non-crystalline Sb0.05Te0.45S0.5 by r2SCAN with HSE06's shift (remark: a learned potential made the glass) -> optical constant n at 1550 nm 3.855
a-Fe0.72Co0.08B0.2 by r²SCAN (remark: a learned potential made the glass) -> mass density 7.458 g cm⁻³, mean coordination 12.4, mean bond distance 2.466 Å, per-atom formation energy 0.00789 eV/atom
non-crystalline La0.6Ti0.25Zr0.1Si0.05O1.7 by r2SCAN+rVV10 (remark: a learned potential made the glass) -> mass density 5.587 g cm⁻³, Young's modulus of elasticity 87.8 GPa, mean coordination of the cations 6.40, mean bond distance 2.316 Å, per-atom formation energy -3.63 eV/atom
amorphous B57N38H5 at 3.420 g/cm³ by r2SCAN with HSE06's shift (remark: a learned potential made the glass; this method failed a lab check: refractive index) -> optical constant n at 633 nm 2.731
non-crystalline La0.5Ti0.35Sc0.15O1.675 by r2SCAN+rVV10 (remark: a learned potential made the glass) -> mass density 5.299 g cm⁻³, Young's modulus of elasticity 99.3 GPa, mean coordination of the cations 6.42, mean bond distance 2.285 Å, per-atom formation energy -3.65 eV/atom
amorphous Ta50Pb45Ti5 oxide by r2SCAN+rVV10 (remark: a learned potential made the glass) -> mass density 7.923 g cm⁻³, Young's modulus of elasticity 53.2 GPa, mean coordination of the cations 5.60, mean bond distance 2.210 Å, per-atom formation energy -2.51 eV/atom
non-crystalline Ge0.18Te0.34Se0.48 by r2SCAN with HSE06's shift (remark: a learned potential made the glass; this method failed a lab check: Tauc gap, between like materials) -> calculated Tauc-plot optical bandgap 1.14 eV
non-crystalline H44C29Si17O10 (2.329 g/cc) by r2SCAN+rVV10 (remark: a learned potential made the glass) -> Young's modulus of elasticity 139 GPa, mean bond distance 1.744 Å, per-atom formation energy -0.411 eV/atom, calculated pressure 12 GPa